SevenNet-l3i5 (machine-learned potential) gives Pb4SnS3Se2 (space group Imm2) (-1% biaxial strain in the (100) plane) a strain energy E<sub>s</sub> of 1.435 meV per atom and a mean in-plane stress (negative in compression) of -0.840 GPa. GFN1-xTB (tight binding) gives r-BN (ε<sub>biax</sub> = +2% in the (0001) plane) a strain energy E<sub>s</sub> of 23.42 meV per atom and a mean in-plane stress (negative in compression) of 19.41 GPa.